Simulation summary

| formula | space group | case | theory | remark | E_f [eV atom⁻¹] |
|---|---|---|---|---|---|
| BaSrFe2Co2P4 | C222, no. 21 | 1 + 1 superlattice | DFT (r2SCAN) | - | -0.81 |
| Hf2C | Fd-3m, no. 227 | - | MS-PBEl | doubtful: it includes the strain energy of another functional's geometry | -0.73 |
| NbMoAs2 | Imm2 | 1 + 1 superlattice | vdW-DF3-opt1 | doubtful: it includes the strain energy of another functional's geometry | -0.45 |
| Zn2SiGeP4 | Pc, no. 7 | 2 + 2 superlattice | DFT (r2SCAN) | - | -0.23 |
| Ag2SnAsS4 | P1 | - | DFT (PBEsol) | - | -0.19 |
| La2PdPtGa2N2 | P-4m2, no. 115 | 1 + 1 superlattice | hybrid DFT (HSE06) | doubtful: it includes the strain energy of another functional's geometry | -1.10 |
| NiPtO4 | P-3m1, no. 164 | 4 + 4 superlattice | hybrid DFT (HSE06) | doubtful: it includes the strain energy of another functional's geometry | -0.45 |
| CuHg2GaSe2S2 | Fmm2, no. 42 | 1 + 1 superlattice | GAM | - | -0.21 |
| BaAg2 | P6/mmm, no. 191 | - | PBEsol+D3(BJ) | - | -0.17 |
| MnAsTe2 | R-3m, no. 166 | 2 + 2 superlattice | DFT (r2SCAN) | doubtful: it includes the strain energy of another functional's geometry | -0.06 |
| SrCaAu2Zn2 | P2_1/c, no. 14 | 2 + 2 superlattice | r2SCAN+SOC | doubtful: it includes the strain energy of another functional's geometry | -0.64 |
| RbK2Cu3P2 | R-3m, no. 166 | - | WC | doubtful: it includes the strain energy of another functional's geometry | -0.32 |
| Pt5Pb | Cmmm, no. 65 | - | hybrid DFT (HSE06) | doubtful: it includes the strain energy of another functional's geometry | -0.12 |
| Mo2RuPtSi2 | P2_1/c, no. 14 | 2 + 2 superlattice | DFT (r2SCAN) | - | -0.47 |
| Hf4Os2Al3In3 | P-3m1 | 2 + 2 superlattice | MS0 | - | -0.27 |
| MgYCuAsP | P3m1, no. 156 | 1 + 1 superlattice | MS-B86bl | - | -0.89 |
| D022 NbPd3 | - | - | hybrid DFT (HSE06) | - | -0.56 |
| YNi | P6_3/mmc, no. 194 | - | hybrid DFT (HSE06) | - | -0.36 |
| VCoNiSi3 | R3m, no. 160 | - | RPA@r2SCAN | - | -0.35 |
| Ni5CuIn2 | R-3m, no. 166 | - | r2SCAN-L | doubtful: it includes the strain energy of another functional's geometry | -0.03 |
| KRbInCuCl6 | F-43m, no. 216 | 1 + 1 superlattice | DFT (PBEsol) | - | -1.38 |
| BaLaCuSe3 | P2_1/m, no. 11 | - | DFT (PBEsol) | - | -1.60 |
| delafossite AgInO2 | R-3m, no. 166 | - | WC | doubtful: it includes the strain energy of another functional's geometry | -1.08 |
| SrNi3 | R-3m | - | DFT (PBEsol) | - | -0.02 |